Calculated properties

compound; symmetry; method; modulus of rigidity [GPa]; Young's modulus E [GPa]
Ta2S3; P2_1/m; r²SCAN; 53; 134
Ca2Cd15Al2Si6O32; P-1; r²SCAN; 39; 106
Hf3Sn7O20; P2/m; r²SCAN; 101; 262
Hf3Zr3W4N6S8Br4F2; R3; r²SCAN; 20; 50
CoSbTe; Pmn21; r²SCAN; 72; 174
LiSrBiMoO6; Pna2_1; r²SCAN; 20; 50
MgHg2CdTe4; I-42m; r2SCAN+rVV10; 13; 36
Rb2CdO2; P21/c; r²SCAN; 15; 40
NiAl6TiO12; R3; r²SCAN; 140; 353
WPtAg; P4/nmm; r²SCAN; 70; 189
CuMn2GaO6; C2/c; r2SCAN+U; 47; 121
Sc11V8C19; R3m; r²SCAN; 109; 270
MAX-phase Sc2GaC; -; r²SCAN; 56; 139
Al7As3S6; F222; r2SCAN+rVV10; 34; 85
MoO3; Pmc2_1; r²SCAN; 40; 84
Ba2AlTaO6; Fm-3m; r2SCAN+rVV10; 110; 275
Ca3P2; Ia-3; r²SCAN; 19; 50
LiZr4O4N2; P2/m; r²SCAN; 60; 152
AlNbO3; P-6m2; r²SCAN; 138; 350
Ca2NiAu; P-1; r²SCAN; 24; 61
Hf4CN2; C2/m; r²SCAN; 136; 339
MgGeTeO6; P42nm; r2SCAN+rVV10; 119; 298
Li7BiSe2; I4/mmm; r²SCAN; 27; 64
Li4Sr4Sb3As; Pmc2_1; r²SCAN; 27; 66
BaCaTe2; R-3m; r2SCAN+rVV10; 22; 54
Ca4Sc7HfZr4AsS23; P1; r2SCAN+rVV10; 34; 83
ScGaO3; Pna2_1; r²SCAN; 71; 187
BaCu2O4; P2/m; r²SCAN; 26; 69
NbRuSi2; Pnma; r²SCAN; 119; 302
Mg5Ga6O14; Cmc2_1; r²SCAN; 34; 90
half-Heusler TiCoAs; F-43m; r²SCAN; 100; 253
MnBe; Pm-3m; r²SCAN; 109; 262